Calculations on orthorhombic Sr2PdZnGa2 intermetallic (#72) with r2SCAN yield a 4p orbital population per Ga atom (occupied states) of 3.0 and a mean energy of the filled gallium 4p states measured from the Fermi level of -1.85 eV. Calculations on SrIrAl3 (Imma) with r2SCAN yield a 5d orbital population per Ir atom (occupied states) of 8.3, a mean energy of the filled iridium 5d states measured from the Fermi level of -3.50 eV, a 3p orbital population per Al atom (occupied states) of 2.3 and a mean energy of the filled aluminum 3p states measured from the Fermi level of -3.20 eV. With r2SCAN, we obtain for trigonal manganese cobalt germanide (MnCoGe) (#156) a 4p orbital population per Ge atom (occupied states) of 3.3 and a mean energy of the filled germanium 4p states measured from the Fermi level of -4.36 eV. With r2SCAN, we obtain for orthorhombic TiIr2Ga2 intermetallic (#59) a 4p orbital population per Ga atom (occupied states) of 2.2 and a mean energy of the filled gallium 4p states measured from the Fermi level of -3.77 eV. Calculations on rhombohedral gallium aluminum vanadium oxide (GaAl2VO6) (#146) with r2SCAN+U yield a 3d orbital population per V atom (occupied states) of 3.1, an occupied V 3d band centre relative to the VBM of -2.16 eV, a 2p orbital population per O atom (occupied states) of 5.1 and an occupied O 2p band centre relative to the VBM of -4.39 eV. With r2SCAN, we obtain for tetragonal Li2Pd2Cd2InSn (#115) a 4d orbital population per Pd atom (occupied states) of 9.5, a mean energy of the filled palladium 4d states measured from the Fermi level of -3.27 eV, a 4d orbital population per Cd atom (occupied states) of 10, a mean energy of the filled cadmium 4d states measured from the Fermi level of -9.30 eV, a 5s orbital population per In atom (occupied states) of 1.3 and a mean energy of the filled indium 5s states measured from the Fermi level of -5.95 eV. With r2SCAN+rVV10, we obtain for orthorhombic ordered SrI0.5Cl1.5 (#38) a 5p orbital population per I atom (occupied states) of 5.8, an occupied I 5p band centre relative to the VBM of -0.57 eV, a 3p orbital population per Cl atom (occupied states) of 5.8 and an occupied Cl 3p band centre relative to the VBM of -2.13 eV. Calculations on monoclinic Y2WO4(TeO3)2 (#15) with r2SCAN yield a 4d orbital population per Y atom (occupied states) of 1.1, an occupied Y 4d band centre relative to the VBM of -3.29 eV, a 5d orbital population per W atom (occupied states) of 3.1, an occupied W 5d band centre relative to the VBM of -4.32 eV, a 5s orbital population per Te atom (occupied states) of 1.4 and an occupied Te 5s band centre relative to the VBM of -7.94 eV. Calculations on Sc3Pd7Si4 (C2/m) with r2SCAN yield a 3d orbital population per Sc atom (occupied states) of 1.8, a mean energy of the filled scandium 3d states measured from the Fermi level of -2.31 eV, a 4d orbital population per Pd atom (occupied states) of 9.3, a mean energy of the filled palladium 4d states measured from the Fermi level of -3.92 eV, a 3p orbital population per Si atom (occupied states) of 3.0 and a mean energy of the filled silicon 3p states measured from the Fermi level of -3.74 eV. Calculations on trigonal barium indium molybdenum fluoride (BaInMoF6) (#147) with r2SCAN+U yield a 5p orbital population per Ba atom (occupied states) of 5.9, an occupied Ba 5p band centre relative to the VBM of -11.81 eV, a 5s orbital population per In atom (occupied states) of 1.8, an occupied In 5s band centre relative to the VBM of -1.63 eV, a 5p orbital population per In atom (occupied states) of 0.4 and an occupied In 5p band centre relative to the VBM of -4.54 eV. Calculations on Y5Ir2Te2 (Cmce) with r2SCAN+rVV10 yield a 5p orbital population per Te atom (occupied states) of 4.6 and a mean energy of the filled tellurium 5p states measured from the Fermi level of -3.86 eV. Calculations on orthorhombic TiPd5 intermetallic (#65) with r2SCAN yield a 3d orbital population per Ti atom (occupied states) of 2.6, a mean energy of the filled titanium 3d states measured from the Fermi level of -2.72 eV, a 4d orbital population per Pd atom (occupied states) of 9.3 and a mean energy of the filled palladium 4d states measured from the Fermi level of -2.96 eV. With r2SCAN+rVV10, we obtain for trigonal yttrium selenide (Y2Se) (#164) a 4d orbital population per Y atom (occupied states) of 2.0, a mean energy of the filled yttrium 4d states measured from the Fermi level of -2.18 eV, a 4p orbital population per Se atom (occupied states) of 4.6 and a mean energy of the filled selenium 4p states measured from the Fermi level of -4.87 eV. With r2SCAN, we obtain for orthorhombic VCo5 intermetallic (#65) a 3d orbital population per V atom (occupied states) of 4.0, a mean energy of the filled vanadium 3d states measured from the Fermi level of -2.77 eV, a 3d orbital population per Co atom (occupied states) of 7.8 and a mean energy of the filled cobalt 3d states measured from the Fermi level of -2.84 eV. Calculations on cubic thallium magnesium tin fluoride (Tl4Mg3SnF12) (#229) with r2SCAN yield a 6s orbital population per Tl atom (occupied states) of 1.9, an occupied Tl 6s band centre relative to the VBM of -3.19 eV, a 6p orbital population per Tl atom (occupied states) of 0.5, an occupied Tl 6p band centre relative to the VBM of -4.26 eV, a 5s orbital population per Sn atom (occupied states) of 1.7 and an occupied Sn 5s band centre relative to the VBM of -3.04 eV. Calculations on orthorhombic yttrium aluminum sulfide (Y2AlS) (#63) with r2SCAN yield a 4d orbital population per Y atom (occupied states) of 2.1, a mean energy of the filled yttrium 4d states measured from the Fermi level of -2.54 eV, a 3p orbital population per Al atom (occupied states) of 2.4, a mean energy of the filled aluminum 3p states measured from the Fermi level of -1.96 eV, a 3p orbital population per S atom (occupied states) of 4.7 and a mean energy of the filled sulfur 3p states measured from the Fermi level of -5.13 eV.